Simulation summary

- wurtzite SZn (P6<sub>3</sub>mc), initial structure: wurtzite: PBEsol calculated E<sub>g</sub>^dir 2.163 eV; vs lab value: band gap = 3.91 eV (2H, 2 K, gap at Gamma)
- Ti2WSi2Ge4 (C2), +2.4% uniaxial strain along [010]: PBEsol calculated band gap E<sub>g</sub> 0.00 eV